Computed values

We ran DFT-HSE06 on Ge_Y in bixbyite Y₂O₃ (on the 8a site with 6 O neighbours at a mean 2.28 Å) (remark: the host's gap may be too narrow; this method missed its lab check) and found that its transition level above valence band (+1/-1) is 3.57 eV and its transition level below conduction band (+1/-1) is 2.09 eV. We ran DFT-r2SCAN on the N_O defect in amorphous InGaZnO₄ with a low mass density of 5.53 g cm⁻³ (at an O site originally bonded to Ga at 1.81 Å, Ga at 1.90 Å, In at 2.14 Å) (remark: a learned potential made the glass; not checked against measurements, and a related check on crystals missed; one site in one model) and found that its transition level above valence band (+1/-1) is 0.55 eV.